First-principles data

r2SCAN gives a Zn atom (bonded to 4 O; to 5 O without the defect; 2.24 Å from the defect) at an O vacancy (charge 0; the missing O was bonded to 1 In and 3 Zn; nearest metals In at 1.5 Å, Zn at 2.0 Å, Zn at 2.1 Å, Zn at 2.2 Å and Ga at 3.9 Å) in InGaZnO₄ in the amorphous phase (remark: such values missed their lab check; a learned potential made the glass) a ⁶⁷Zn quadrupolar coupling constant C_Q of -15.4 MHz and an asymmetry ηQ of the quadrupole coupling tensor of 0.77.